L12 Ni3Ge (space group Pm-3m), on the lattice of Mn3Ge
functional: LDA
density of states within about 0.2 eV of the Fermi energy: 0.604 states/eV per atom
average Fermi velocity: 1.415 10⁵ m/s
highest spin moment of any atom: 0.000 Bohr magnetons

AgCu6Ge (space group P-6m2, no. 187)
functional: PBEsol
density of states within about 0.2 eV of the Fermi energy: 0.303 states/eV per atom

N2TeU2 (space group I4/mmm, no. 139)
functional: r2SCAN
density of states within about 0.2 eV of the Fermi energy: 0.677 states/eV per atom
spin polarization ratio near the Fermi energy: 100 %
highest spin moment of any atom: 1.958 Bohr magnetons

Al3GaN3Sb (space group P3m1, no. 156)
functional: r²SCAN+rVV10
density of states within about 0.2 eV of the Fermi energy: 0.127 states/eV per atom

Rh8Au (space group I4/mmm), -3% biaxial strain in the (001) plane
functional: r²SCAN-L
density of states within about 0.2 eV of the Fermi energy: 1.585 states/eV per atom

B4Rh2Ti (space group Immm, no. 71)
functional: r2SCAN
remark: doubtful
density of states within about 0.2 eV of the Fermi energy: 0.304 states/eV per atom

ordered Ge0.8Si0.2C (space group R3m, no. 160)
functional: HSE06
density of states within about 0.2 eV of the Fermi energy: 0.129 states/eV per atom

Nb6Re (space group R-3, no. 148)
functional: vdW-DF-cx
density of states within about 0.2 eV of the Fermi energy: 0.951 states/eV per atom

Rh3Y2Zr2 (space group R-3m, no. 166), biaxial ε∥ = +1%, (0001) plane
functional: rMS-RPBEl
density of states within about 0.2 eV of the Fermi energy: 0.589 states/eV per atom

GeNiTm (space group P63/mmc, no. 194)
functional: SCAN+rVV10
density of states within about 0.2 eV of the Fermi energy: 1.318 states/eV per atom
spin polarization ratio near the Fermi energy: -51.25 %
highest spin moment of any atom: 1.743 Bohr magnetons

Cu2GeSb2Sr (space group P-3m1, no. 164)
functional: vdW-DF-C09
density of states within about 0.2 eV of the Fermi energy: 0.121 states/eV per atom

Co2NiSc4Zn (space group R-3m, no. 166)
functional: HSE06
density of states within about 0.2 eV of the Fermi energy: 0.522 states/eV per atom
Voigt–Reuss–Hill shear modulus: 53.25 GPa
E_VRH: 137.9 GPa
second-order elastic constant C11: 187.6 GPa
second-order elastic constant C12: 79.71 GPa
second-order elastic constant C13: 69.68 GPa

FeSi-type chromium monosilicide
functional: LAK
density of states within about 0.2 eV of the Fermi energy: 0.904 states/eV per atom

NbPt2Ta3W2 (space group Pmm2, no. 25)
functional: r²SCAN+rVV10
density of states within about 0.2 eV of the Fermi energy: 0.734 states/eV per atom

ThCr2Si2-type BaRh2As2 (space group I4/mmm), +2% uniaxial strain along [001], other dimensions held
functional: MS2
density of states within about 0.2 eV of the Fermi energy: 0.582 states/eV per atom

Y3Ni4Zn2 (space group C2/m), on the lattice of Sc3Ni4Zn2
functional: PBEsol
density of states within about 0.2 eV of the Fermi energy: 0.472 states/eV per atom